Computed values

- hydroxylated α-cristobalite SiO₂(101) with 4.9 single silanols per nm², reaction O-SiMe2(NMe2)* + H2O2 → O-SiMe(NMe2)(OMe)* + H2O (oxidant's insertion; following O-H* + SiMe2(NMe2)2 → O-SiMe2(NMe2)* + HNMe2; the grafted Si is bonded to one O of the surface), 1.63 nm² cell: r²SCAN+rVV10 (remark: not checked against measurements) adsorption energy prior to reaction, negative for binding -0.70 eV, reaction energy from separated reactants to separated products -3.58 eV, ΔE_rxn from the separated reactants to the separated products, at the most favourable site found -3.77 eV, energy of reaction from isolated reactants to adsorbed products, before any product desorbs -4.36 eV, desorption energy E_des (gaseous product) 0.78 eV
- silicon (100) surface in the 2×1 reconstruction with one fluorine atom at each end of every dimer, etch step (*Si)2(*SiF)Si• + NF3(g) → (*Si)2(*SiF)SiF + NF2(g) (the dangling bond taking F from NF3), 1.18 nm² cell: HSE06-D3(BJ)//r²SCAN+rVV10 (remark: not checked against measurements) pre-reaction adsorption energy (negative = favorable) -0.13 eV, reaction energy from separated reactants to separated products -3.09 eV, ΔE_rxn from isolated reactants to adsorbed products (before desorption) -3.19 eV, desorption energy E_des of the volatile product 0.10 eV